Simulation summary

CdSe(100) surface in Pmmn, 4.3 Å thick film by DFT-LDA -> IP 6.14 eV; vs lab value: CdSe (wurtzite, P63mc): ionisation energy 6.62 eV (photothreshold)